{"compound": "beta-Si3N4", "system": "complex of Si-site Hf and Si-site Hf, charge -2, atom: Hf with 5 N at 1.99 to 2.90 Å, part of the defect", "method": "r2SCAN", "ground-state Bader charge of Hf [e]": 2.13}
{"compound": "bare monoclinic HfO2(001)", "system": "surface Hf atom (bonded to 6 O; 0.9 Å below the adsorbate-free surface's top heavy atom) beside reacted SiH3(NiPr2) (split into C6H16NSi (on Hf and O) and H (on Hf)), coverage 0.95 per nm²", "method": "r2SCAN on r2SCAN+rVV10 geometries", "remark": "the surface is metastable, as it has a lower form; other products may be lower", "ground-state Bader charge of Hf [e]": 2.63, "Bader charge on Hf in the core-hole state, including the charge of the hole [e]": 2.77}
{"compound": "an extra Hf atom in amorphous Cu50Ta50", "system": "relaxed from the largest voids, mean over sites", "method": "r2SCAN", "remark": "a learned potential made the glass", "net Bader charge on Hf at the saddle point of the lowest-barrier jump [e]": 1.18, "volume of the Bader basin of Hf at the easiest hop's saddle [Å^3]": 14.6, "Hf magmom at the transition state of the easiest hop [μB]": 0, "minimum Hf–neighbour separation at the saddle point of the most facile hop [angstrom]": 2.49}